DFT results

Ru2SnPb3 (space group Fmm2, orthorhombic) by r²SCAN → mean bond length at the Pb site for 15-fold coordination 3.319 angstrom
TaGe2 (space group P3212), Pb substituting for Ge, 1 in 18 by GGA-PBEsol (remark: doubtful: the average over energy may be far from the value at the Fermi level itself, and can even change the other way) → DOS within ~0.4 eV of EF 0.326 states/eV per atom
LaCu2GeSi (space group I4mm, tetragonal), Bi substitutional on Si (BiSi), 1 in 5 by r²SCAN → substitution energy 0.68 eV
Cs2GeSeTe(010) slab (space group P21/m, monoclinic), 8.8 Å film by MGGAC → ionisation energy 3.45 eV
KMnCl3 (space group P21/m), (001) surface, 8.0 Å film by EV93 (remark: not the ground state) → ionisation energy 5.19 eV
Fe7Co2 (space group P-3m1, trigonal), Au substitutional on Fe (AuFe) (next to 4 Co and 4 Fe), 1 in 28 by optPBE-vdW (remark: doubtful: it includes the strain energy of another functional's geometry) → substitution energy 1.04 eV
TaPdCu4 (space group F-43m), neutral Pd-on-Ta antisite, 24-atom cell, from the pure elements by r²SCAN+SOC → E_form 0.28 eV
Zr4C2TeSe (space group P-6m2), (11-20) surface, 3.5 Å film by GGA-PBEsol → DOS within ~0.2 eV of EF 0.683 states/eV per atom
Zr2TiCu(110) slab (space group P4/mmm, tetragonal), 8.7 Å film by r²SCAN+D3(BJ)-ATM → surface energy 1.94 J m⁻²
La2IrPd (space group P4/mmm, tetragonal) by BLYP (remark: doubtful: it includes the strain energy of another functional's geometry) → enthalpy of formation -0.83 eV per atom
LaIrAl6 (space group P4/mmm), neutral Ir vacancy, 32-atom cell by vdW-DF-cx → DOS within ~0.4 eV of EF 0.323 states/eV per atom
alpha-As2Te3 (space group C2/m, monoclinic), Fe substitutional on As (FeAs) (6-fold site), 1 in 12 by r²SCAN+rVV10 → a-axis lattice constant 14.61 angstrom, unit-cell edge length b 3.997 angstrom, lattice constant c 9.947 angstrom, average of the 6 shortest interatomic distances from the doping site 2.760 angstrom, relative change in volume per atom -1.675 %
Pd5Se4(100) slab (space group P21/c, monoclinic), 12.9 Å film by vdW-DF2 → calculated bandgap 0.00 eV
Y2SSe2 (space group C2/m, monoclinic) by mBEEF → enthalpy of formation -2.20 eV per atom
CaCu2GeSe4 (space group I-42m), (100) surface, 9.1 Å film by PET-MAD-S 1.6 (machine-learned potential) → surface energy 0.66 J m⁻²
ordered InSe0.75S0.25 (space group P-3m1, trigonal), neutral Se-site vacancy (VSe) (site 1 of 3), 48-atom cell by HSE06+D3(BJ) → calculated maximum bandgap in the neighbourhood of the Fermi energy 1.121 eV, calculated energy of the lowest unoccupied state relative to the highest occupied state 1.121 eV